Formula & Space group & System & Method & Result \\
\hline
α-Sn & Fd-3m & substitutional Pd impurity, substituted fraction x = 1/32 & DFT (LDA) & DOS within ~0.4 eV of EF 0.263 states/eV per atom \\
tetragonal TiV5Pd2 & P-4m2 & - & r2SCAN+SOC & DOS within ~0.4 eV of EF 1.125 states/eV per atom \\
hexagonal NbPtCu & P-6m2 & neutral Nb monovacancy, cell size N_atoms = 36 & r2SCAN+SOC & DOS within ~0.4 eV of EF 0.632 states/eV per atom \\
hexagonal La6InPbGe & P-6 & - & WC & DOS within ~0.4 eV of EF 1.298 states/eV per atom \\
rhombohedral BaScB2O6 & R-3 & neutral Sc on the Ba site, cell size N_atoms = 40 & DFT-PBEsol & DOS within ~0.4 eV of EF 0.518 states/eV per atom \\
Zr6FeSb2 & P31m & Ta substituting for Zr (14-fold site), 1 in 18 & MS-PBEl & DOS within ~0.4 eV of EF 0.917 states/eV per atom \\
orthorhombic FeIrB & Fdd2 & - & DFT-PBEsol & DOS within ~0.4 eV of EF 0.656 states/eV per atom; spin polarization around the Fermi energy -31.28 %; Voigt–Reuss–Hill shear modulus 84.03 GPa; VRH Young's modulus 224.7 GPa; max. atomic spin moment ms 2.287 μB; polycrystalline Poisson's ratio ν (Hill average) 0.337 \\
orthorhombic CuZnRhO4 & Imma & - & DFT-r2SCAN & DOS within ~0.4 eV of EF 0.595 states/eV per atom \\